- F-43m InSb containing 9.0×10²⁰ cm⁻³ of Se_Sb defects (6.25% of Sb sites), periodic array of neutral dopants, at the undoped r2SCAN+rVV10 lattice, no spin-orbit coupling: TASK on r2SCAN geometries (remark: the same calculation in HSE06 missed its lab check; the sampled k-points may miss some valleys) optical band gap widening (undoped host, same electron concentration, jellium background) 1.194 eV, optical mass of the pristine host at the same free-electron density with compensating jellium 0.213 mₑ, Drude plasma frequency of the pristine host with the same electron concentration and a uniform compensating background 2.41 eV
- GaAlAs2 (P-4m2) with Te on 1.56% of the As sites (3.4×10²⁰ cm⁻³), ordered alloy, periodic array of neutral dopants, at the undoped r2SCAN lattice, no spin-orbit coupling: LAK on r2SCAN geometries (remark: the same calculation in HSE06 missed its lab check) increase in the optical gap ΔEg,opt (undoped host, rigid bands, equal electron density) 0.184 eV, optical effective mass m*_opt from rigidly filling the undoped host's conduction band with as many electrons 0.311 mₑ, unscreened plasma energy Ep for an equal density of conduction electrons in the frozen band structure of the undoped crystal 1.23 eV